First-principles data

* Sc2O2S in P63/mmc, hydrogen in an interstitial position (H_i): r²SCAN with HSE06 band edges (+1/-1) transition level above the valence band 1.69 eV, (+1/-1) transition level below the conduction band 1.50 eV
* 4H-SiC, substitutional tungsten on the carbon site (W_C), on the 2b lattice site, (x, y, z) = (1/3, 2/3, 0.44): HSE (remark: further charges may be stable) (0/-1) acceptor level above the valence band 2.99 eV, (0/-1) acceptor level below the conduction band 0.15 eV